Simulation summary

## α-cristobalite SiO$_{2}$(101) slab with 4.9 single Si–OH groups per square nanometer of surface, reaction O-Mg(C5H5)* + N2H4 → O-Mg(NHNH2)* + CpH (co-reactant's ligand exchange; following O-H* + MgCp2 → O-Mg(C5H5)* + CpH; the grafted Mg is bonded to one O and one OH of the surface), A$_{cell}$ = 1.63 nm²
rev-vdW-DF2//r2SCAN+rVV10 results
remark: r2SCAN+rVV10 missed its lab check on barriers; a lower path may exist; other bonds change too
reverse barrier (from the adsorbed products): 0.53 eV
overall barrier (largest rise from any state to a later one, desorption included): 1.16 eV